{"formula": "NaSbSnZn", "sg": "P21, no. 4", "xc": "r²SCAN", "theoretical Eg^dir [eV]": 0.54}
{"formula": "Co5Ge5Li3ScTiV3", "sg": "Imm2, no. 44", "xc": "HSE", "theoretical Eg^dir [eV]": 1.50}
{"formula": "rock-salt InN", "sg": "Fm-3m", "expt.": "InN (P63mc): density 6.81 g/cm³ (298 K); InN (wurtzite, P63mc): band gap 0.7 eV (298 K, approximate)", "xc": "HSE", "theoretical Eg^dir [eV]": 1.95, "ρ [g/cc]": 8.58, "energy relative to competing phases [meV per atom]": 281}
{"formula": "O5TaV", "sg": "P4/n, no. 85", "xc": "r2SCAN+U", "theoretical Eg^dir [eV]": 2.45}
{"formula": "ThOsSe2S", "sg": "Pnma", "xc": "HSE06+D3", "theoretical Eg^dir [eV]": 0.72, "theoretical Eg^SOC [eV]": 0.65, "ρ [g/cc]": 10.28, "energy relative to competing phases [meV per atom]": 238}
{"formula": "Be4O7W", "sg": "F-43m, no. 216", "xc": "HSE", "theoretical Eg^dir [eV]": 4.15}
{"formula": "As4BrPrSr2Y2", "sg": "P63/mmc, no. 194", "xc": "HSE", "remark": "4f levels left out", "theoretical Eg^dir [eV]": 1.24}
{"formula": "MgNiO7P2", "sg": "P1, no. 1", "xc": "r2SCAN+U", "theoretical Eg^dir [eV]": 3.70}
{"formula": "BaCeAs2", "sg": "Fd-3m", "xc": "HSE", "theoretical Eg^dir [eV]": 0.95}
{"formula": "spinel Cr2MnS4", "xc": "HSE", "theoretical Eg^dir [eV]": 2.58}
{"formula": "PbAs2O6", "sg": "P-31m", "xc": "HSE", "theoretical Eg^dir [eV]": 4.24}
{"formula": "Ba2Ir2KLiO9", "sg": "P63/mmc, no. 194", "xc": "HSE", "theoretical Eg^dir [eV]": 2.16, "ρ [g/cc]": 6.80, "energy relative to competing phases [meV per atom]": -24}
{"formula": "Au2O4PRb", "sg": "I-42d, no. 122", "xc": "HSE", "theoretical Eg^dir [eV]": 4.59}
{"formula": "CuSbTeSe", "sg": "Pnma", "xc": "HSE", "theoretical Eg^dir [eV]": 1.30, "theoretical Eg^SOC [eV]": 1.03, "ρ [g/cc]": 6.04, "energy relative to competing phases [meV per atom]": -2}
{"formula": "GeNa2O4Zn", "sg": "Pmn21, no. 31", "xc": "HSE", "theoretical Eg^dir [eV]": 4.19, "ρ [g/cc]": 3.87}
{"formula": "K2SiS4", "sg": "P-1", "xc": "HSE", "theoretical Eg^dir [eV]": 3.92}
{"formula": "BaCaS4SeSnSr2", "sg": "P1, no. 1", "xc": "r2SCAN+rVV10", "theoretical Eg^dir [eV]": 2.04}
{"formula": "Ba2O12Si3Te2", "sg": "Fdd2, no. 43", "xc": "HSE", "theoretical Eg^dir [eV]": 4.67, "theoretical Eg^SOC [eV]": 4.48}
{"formula": "LaN2O4SrTaTi", "sg": "P1, no. 1", "xc": "HSE", "theoretical Eg^dir [eV]": 2.38}
{"formula": "O6Rb2TeW", "sg": "R3m, no. 160", "xc": "r²SCAN", "theoretical Eg^dir [eV]": 3.53, "theoretical Eg^SOC [eV]": 3.03}
{"formula": "Na4WO5", "sg": "P-1", "xc": "HSE", "theoretical Eg^dir [eV]": 5.14}
{"formula": "BaF5Sb", "sg": "P4/nmm, no. 129", "xc": "HSE", "theoretical Eg^dir [eV]": 6.31, "theoretical Eg^SOC [eV]": 6.20}
{"formula": "AuGaO2", "sg": "P63/mmc, no. 194", "xc": "HSE", "theoretical Eg^dir [eV]": 2.69}
{"formula": "O7Pr2Pt2 pyrochlore", "xc": "HSE", "remark": "4f levels left out", "theoretical Eg^dir [eV]": 3.06}